DFT results

We ran GGA-PBEsol on cubic magnesium hexafluorozirconate and found that its VRH Poisson's ratio is 0.296, its longitudinal sound velocity vl (polycrystalline) is 6.589 km/s, its S-wave velocity of the polycrystalline material is 3.547 km/s and its elastic-constant Debye temperature TD is 469.2 K.
We ran LDA on MgHe2TiF6 in Fm-3m, No. 225 and found that its VRH Poisson's ratio is 0.285, its longitudinal sound velocity vl (polycrystalline) is 7.301 km/s, its S-wave velocity of the polycrystalline material is 4.001 km/s and its elastic-constant Debye temperature TD is 597.6 K.
We ran r²SCAN on RhAl3 in Pm-3n, No. 223 and found that its VRH Poisson's ratio is 0.233, its longitudinal sound velocity vl (polycrystalline) is 7.308 km/s, its S-wave velocity of the polycrystalline material is 4.312 km/s and its elastic-constant Debye temperature TD is 584.3 K.
We ran GGA-PBEsol on KBaP in F-43m, No. 216 and found that its VRH Poisson's ratio is 0.299, its longitudinal sound velocity vl (polycrystalline) is 3.664 km/s, its S-wave velocity of the polycrystalline material is 1.962 km/s and its elastic-constant Debye temperature TD is 198.3 K.
We ran LDA on La3CAs in Pm-3m, No. 221 and found that its VRH Poisson's ratio is 0.276, its longitudinal sound velocity vl (polycrystalline) is 4.303 km/s, its S-wave velocity of the polycrystalline material is 2.392 km/s and its elastic-constant Debye temperature TD is 269.7 K.
We ran GGA-PBEsol on Ru3Zn in Pmmm and found that its VRH Poisson's ratio is 0.303, its longitudinal sound velocity vl (polycrystalline) is 6.202 km/s, its S-wave velocity of the polycrystalline material is 3.300 km/s and its elastic-constant Debye temperature TD is 463.3 K.
When B1 calcium telluride is calculated with LDA, the VRH Poisson's ratio is 0.243, the longitudinal sound velocity vl (polycrystalline) is 4.194 km/s, the S-wave velocity of the polycrystalline material is 2.443 km/s and the elastic-constant Debye temperature TD is 259.3 K.
We ran LDA on InB3N4 in P-43m and found that its VRH Poisson's ratio is 0.270, its empirical Vickers hardness estimate is 24.24 GPa, its longitudinal sound velocity vl (polycrystalline) is 9.681 km/s, its S-wave velocity of the polycrystalline material is 5.438 km/s and its elastic-constant Debye temperature TD is 909.5 K.
We ran GGA-PBEsol on cubic perovskite BaNbO3 and found that its VRH Poisson's ratio is 0.278, its longitudinal sound velocity vl (polycrystalline) is 6.813 km/s, its S-wave velocity of the polycrystalline material is 3.781 km/s and its elastic-constant Debye temperature TD is 526.7 K.
We ran GGA-PBEsol on PtCuAl in Imm2 and found that its VRH Poisson's ratio is 0.343, its longitudinal sound velocity vl (polycrystalline) is 4.834 km/s, its S-wave velocity of the polycrystalline material is 2.363 km/s and its elastic-constant Debye temperature TD is 333.0 K.
When ZrNH in F-43m, No. 216 is calculated with GGA-PBEsol, the VRH Poisson's ratio is 0.283, the longitudinal sound velocity vl (polycrystalline) is 7.723 km/s, the S-wave velocity of the polycrystalline material is 4.250 km/s and the elastic-constant Debye temperature TD is 648.8 K.
When half-Heusler NbIrSn is calculated with GGA-PBEsol, the VRH Poisson's ratio is 0.325, the longitudinal sound velocity vl (polycrystalline) is 5.046 km/s, the S-wave velocity of the polycrystalline material is 2.571 km/s and the elastic-constant Debye temperature TD is 318.4 K.
When Nb3Co in Pm-3n, No. 223 is calculated with GGA-PBEsol, the VRH Poisson's ratio is 0.312, the longitudinal sound velocity vl (polycrystalline) is 6.064 km/s, the S-wave velocity of the polycrystalline material is 3.169 km/s and the elastic-constant Debye temperature TD is 420.8 K.
When TiNi2 in Fd-3m is calculated with HSEsol, the VRH Poisson's ratio is 0.328, the longitudinal sound velocity vl (polycrystalline) is 6.566 km/s, the S-wave velocity of the polycrystalline material is 3.322 km/s and the elastic-constant Debye temperature TD is 486.3 K.
We ran GGA-PBEsol on ZrAgInSn in Pmmm and found that its VRH Poisson's ratio is 0.318, its longitudinal sound velocity vl (polycrystalline) is 4.204 km/s, its S-wave velocity of the polycrystalline material is 2.173 km/s and its elastic-constant Debye temperature TD is 265.2 K.
We ran GGA-PBEsol on LuHfZr2 in Cmmm, No. 65 and found that its VRH Poisson's ratio is 0.299, its longitudinal sound velocity vl (polycrystalline) is 3.774 km/s, its S-wave velocity of the polycrystalline material is 2.022 km/s and its elastic-constant Debye temperature TD is 236.6 K.
We ran GGA-PBEsol on Pd7Cd in Fm-3m, No. 225 and found that its VRH Poisson's ratio is 0.370, its longitudinal sound velocity vl (polycrystalline) is 4.647 km/s, its S-wave velocity of the polycrystalline material is 2.108 km/s and its elastic-constant Debye temperature TD is 287.1 K.
We ran GGA-PBEsol on Ba2AlTaO6 (barium aluminum tantalate) in Fm-3m, No. 225 and found that its VRH Poisson's ratio is 0.252, its longitudinal sound velocity vl (polycrystalline) is 6.417 km/s, its S-wave velocity of the polycrystalline material is 3.697 km/s and its elastic-constant Debye temperature TD is 526.3 K.
We ran GGA-PBEsol on WV2 in Fd-3m, No. 227 and found that its VRH Poisson's ratio is 0.323, its longitudinal sound velocity vl (polycrystalline) is 5.797 km/s, its S-wave velocity of the polycrystalline material is 2.962 km/s and its elastic-constant Debye temperature TD is 411.7 K.
We ran GGA-PBEsol on A15 Nb3Os in Pm-3n and found that its VRH Poisson's ratio is 0.326, its longitudinal sound velocity vl (polycrystalline) is 5.654 km/s, its S-wave velocity of the polycrystalline material is 2.873 km/s and its elastic-constant Debye temperature TD is 375.4 K.
We ran GGA-PBEsol on Hf3ZrO in Pm-3m, No. 221 and found that its VRH Poisson's ratio is 0.270, its longitudinal sound velocity vl (polycrystalline) is 4.573 km/s, its S-wave velocity of the polycrystalline material is 2.566 km/s and its elastic-constant Debye temperature TD is 325.8 K.
When MoIn4 in Im-3m, No. 229 is calculated with HSE, the VRH Poisson's ratio is 0.213, the longitudinal sound velocity vl (polycrystalline) is 4.610 km/s, the S-wave velocity of the polycrystalline material is 2.784 km/s and the elastic-constant Debye temperature TD is 311.0 K.
We ran GAM on Mn3Ni in Pm-3m, No. 221 (remark: doubtful) and found that its VRH Poisson's ratio is 0.244, its longitudinal sound velocity vl (polycrystalline) is 7.170 km/s, its S-wave velocity of the polycrystalline material is 4.172 km/s and its elastic-constant Debye temperature TD is 628.4 K.
We ran GGA-PBEsol on Ba2TlNbO6 in Fm-3m, No. 225 and found that its VRH Poisson's ratio is 0.307, its longitudinal sound velocity vl (polycrystalline) is 5.473 km/s, its S-wave velocity of the polycrystalline material is 2.888 km/s and its elastic-constant Debye temperature TD is 391.7 K.